| crystal | space group | case | functional | calculated band gap [eV] | measured |
|---|---|---|---|---|---|
| TiRuTe | F-43m | (110) surface, 10.7 Å film | HSE06 | 0.9 | - |
| orthorhombic PtMo | Pmma | - | WC | 0.0 | - |
| monoclinic As<sub>2</sub>S<sub>3</sub> | P2<sub>1</sub>/c | - | PBEsol | 1.4 | band gap 2.5 eV (monoclinic) |
| rhombohedral NbTaLiNaO<sub>6</sub> | R3 | - | HSE06@PBE | 5.1 | - |